Computed values

Crystal; Space group; Case; Functional; Remark; Magnetic moment [μ_B/atom]
La3MnAlS7; P63; spins alternating (0001) planes; PBEsol; -; 0.00
CoCuO4; I41md; at 12 GPa; LDA; -; 0.26
B2 iron monoaluminide; -; +4.5% shear strain between [001] and [110]; MN15-L; -; 1.10
MgMnSi; P4/nmm; +2.4% uniaxial strain along [001], other dimensions held; r2SCAN; -; 0.84
TaMn4Al3; P4/mmm; -; r2SCAN; doubtful: the run may have ended in a false, metastable or unconverged electronic or spin state; 0.94
tetragonal Co4Pt5Cu; P4/mmm; +3% biaxial strain in the (001) plane, other dimensions held; GAM; -; 1.04
tetragonal MnNi2As; P4/mmm; -2.4% biaxial strain in the (001) plane; PBEsol; -; 0.00
Hf4TiV; Amm2; -; r2SCAN; -; 0.50
TiVO4; I41md; +1% uniaxial strain along [100]; MGGAC; -; 0.17
tetragonal MnFe3Co3Pt; P4mm; -; PBEsol; not the ground state; 1.92
triclinic Rh4Au2Ni5; P-1; -; HSE06; doubtful: the cell isn't fully relaxed; 0.87
cubic FeIn4; Im-3m; -; optB88-vdW; -; 0.38
trigonal Cr2AsTe6; P-31m; on the lattice of Cr2SbTe6; HSE06; -; 0.40
tetragonal Fe5Co3; I4/mmm; -; r2SCAN; -; 2.38
tetragonal MnNiGa4; P4/mmm; -; SCAN; -; 0.55
Mn2Cu9Sb; P4/mmm; at 1.5 GPa; PBEsol+SOC; -; 0.69